Task: estimate the r2SCAN meta-GGA result for interstitial H near the Al₂O₃/Si(001) interface (0.0 Å into the amorphous Al2O3 from interface 2, the lower (001) face of Si against Al2O3, bonded to 1 Si at charge +1, bonded to 1 Si at charge -1) (remark: one site in one model; a metastable level in HSE06; its rebonding leaves an atom further out short of a bond; the same calculation in HSE06 missed its lab check).
Answer: energy of the +1/0 charge transition level above the valence-band maximum of silicon 0.72 eV